Simulation summary

| formula | space group | case | functional | remark | isotropic ²⁷Al HFCC [MHz] | ²⁷Al anisotropic hyperfine constant b (A∥ = a + 2b) [MHz] |
|---|---|---|---|---|---|---|
| wurtzite aluminium nitride | P63mc | defect pair of a Hf dopant on an Al site and a Ca dopant on an Al site, charge +1, spin 1/2, about C1 symmetry, nucleus: Al with 4 N at 1.85 to 1.90 Å, 1.9 Å from the atom with the most spin, the higher in isotropic coupling's size of 2 such | PBEsol on HSE06 geometries | the isotropic part lacks core polarization | -19.7 | 0.45 |